A gain peak (mostly the antisymmetric deformation of CH3 bonded to N) in the infrared difference spectrum (after less before, reacting groups only, field normal to the surface, 20 cm-1 line width) of the step O-SiMe3* + SiH(NMe2)3 → O-SiH(NMe2)2* + SiMe3(NMe2) (earlier: SiMe3(NMe2) binds at O-H and loses NMe2 as HNMe2) on hydroxylated α-cristobalite SiO₂(101) (single silanols, 4.9 OH/nm²) (supercell cross-section 1.6 nm²) was studied in r2SCAN+rVV10 (remark: not checked against measurements; the product may have lower forms), where its per-cell gain in infrared absorption intensity, given as that of one equally tall line equals 9.4 km/mol.